First-principles data

When Sc6MnGa5 intermetallic (Immm) is calculated with DFT (PBEsol), the V/N is 17.5 Å3/atom.